With DFT-r2SCAN, we obtain for monoclinic Ni₇Pd₃(112̄) (C2/m, No. 12) a vacuum work function of 4.73 eV.
With DFT-r2SCAN, we obtain for Hf2NbAl (Fm-3m) a G-modulus of 52 GPa and a Young's modulus of 137 GPa.
Calculations on tetragonal NaI₃O₈ (P4̄, No. 81) with diffusion Monte Carlo on cohesion (with LDA's fixed nodes) yield a DMC atomization energy per atom of 2.66 eV/atom.
Calculations on trigonal Zr₂TaTe₆ (P3̄1m, No. 162) (treated as non-magnetic) with DFT-r2SCAN yield a formation energy per atom of -0.82 eV/atom.
With DFT-HSE06, we obtain for Sr2PbO4-type dicadmium stannate a computed VBM–CBM gap of 2.10 eV.
Calculations on tetragonal RbCu₄S₃ (P4/mmm, No. 123) with DFT-r2SCAN yield a bulk modulus B0 of 51 GPa.
With DFT-r2SCAN, we obtain for hexagonal TcRu₃ (P6₃/mmc, No. 194) a crystallographic density Dx of 12.21 g cm⁻³, an energy above the lowest-energy combination of other phases of -20 meV per atom, a cohesive energy (E_coh) of 6.35 eV/atom and a total density of states (TDOS) at EF of 0.73 per eV per atom.
With DFT-r2SCAN, we obtain for rhombohedral K₂SrBe₂F₈ (R3̄m, No. 166) a volume per atom of 13.1 Å3/atom.
With DFT-r2SCAN, we obtain for orthorhombic La₃Zn₂Ge₂ (Immm, No. 71) a net magnetic moment μ of 0.00 μ_B/atom.
With DFT-r2SCAN, we obtain for orthorhombic HfTi₂C₃ (Immm, No. 71) a crystallographic density Dx of 7.83 g cm⁻³, an energy above the lowest-energy combination of other phases of 49 meV per atom, a cohesive energy (E_coh) of 7.40 eV/atom and a total density of states (TDOS) at EF of 0.13 per eV per atom.
With DFT-HSE06, we obtain for topaz (Al₂SiO₄F₂) a computed smallest direct gap of 8.08 eV.
With DFT-r2SCAN, we obtain for hexagonal tricopper germanide (P6₃/mmc, No. 194) a formation energy per atom of 0.02 eV/atom.
With r2SCAN+U, we obtain for ZnNi2O4 (I41/a) a net magnetic moment μ of 0.29 μ_B/atom.
With DFT-r2SCAN, we obtain for orthorhombic Cd₂ZnTe₂Se (Cmc2₁, No. 36) a crystallographic density Dx of 5.65 g cm⁻³, an energy above the lowest-energy combination of other phases of 32 meV per atom and a cohesive energy (E_coh) of 2.41 eV/atom.
With r2SCAN+rVV10, we obtain for orthorhombic Ge₃Se₄ (P2₁2₁2₁, No. 19) a crystallographic density Dx of 4.72 g cm⁻³, an energy above the lowest-energy combination of other phases of 78 meV per atom and a cohesive energy (E_coh) of 3.47 eV/atom.
With DFT-r2SCAN, we obtain for orthorhombic Sr₃CaS₄ (Cmmm, No. 65) a formation energy per atom of -2.45 eV/atom.
With diffusion Monte Carlo on cohesion (with LDA's fixed nodes), we obtain for rhombohedral NaCaCl₃ (R3̄, No. 148) a DMC atomization energy per atom of 3.90 eV/atom.
Calculations on hexagonal Ti₄AgC₃ (P6₃/mmc, No. 194) with DFT-r2SCAN (remark: the magnetic order is undecided) yield a net magnetic moment μ of 0.03 μ_B/atom.
Calculations on monoclinic Rb₂InGe₄As₇ (Cm, No. 8) with r2SCAN+rVV10 yield a crystallographic density Dx of 4.73 g cm⁻³, an energy above the lowest-energy combination of other phases of 38 meV per atom and a cohesive energy (E_coh) of 3.26 eV/atom.
With DFT-r2SCAN, we obtain for the (11-20) surface of Zr2IrAl3 (P63/mmc) a surface energy σ of 1.93 J/m2.
Calculations on DyTi2Ga4 (I4/mmm) with DFT-r2SCAN (remark: 4f moments left out) yield a net magnetic moment μ of 0.00 μ_B/atom.
Calculations on orthorhombic dipotassium sulfate (Pnma, No. 62) with diffusion Monte Carlo on cohesion (with LDA's fixed nodes, against r2SCAN) yield a diffusion Monte Carlo correction to the cohesive energy of -0.07 eV/atom.
With the RPA on formation and cohesion (on r2SCAN's orbitals), we obtain for cubic CaCu₄Sn (F4̄3m, No. 216) (remark: from white Sn) an ACFDT-RPA formation energy of -0.256 eV/atom.
With DFT-HSE06, we obtain for baddeleyite-type scandium oxide fluoride a computed VBM–CBM gap of 6.40 eV.